Simulation summary

Gd3CBr3 [I4132] by r2SCAN+rVV10 → theoretical E_g 0.00 eV
C11b molybdenum digermanide, without spin polarization by DFT (r2SCAN) → theoretical E_g 0.00 eV [measured: MoGe2 (phase not stated): band gap 0 eV (metallic, no gap)]
Ca(OH)2 (slaked lime) [Pnma] by DFT-PBE → theoretical E_g 4.09 eV
cubic strontium fluoride [Fm-3m] by hybrid DFT (HSE06) → theoretical E_g 9.10 eV
RaThBr6 [Cmme] by hybrid DFT (HSE06) → theoretical E_g 4.28 eV
Cs2SiF6 [Fm-3m] by r2SCAN0 → theoretical E_g 10.69 eV
Ag2HgSiPo4 [I-4] by r2SCAN+rVV10 → theoretical E_g 0.00 eV
ThCBr [C2/m] by r2SCAN+rVV10 → theoretical E_g 0.00 eV
BiRbO3 [R-3] by DFT-PBE → theoretical E_g 1.16 eV
PdTeBr8 [C2/m] by hybrid DFT (HSE06) → theoretical E_g 1.44 eV
Bi2Sr2Ra [C2/c] by hybrid DFT (HSE06) → theoretical E_g 0.79 eV
Sc2BiSe3I3 [P2_1/m] by hybrid DFT (HSE06) → theoretical E_g 2.25 eV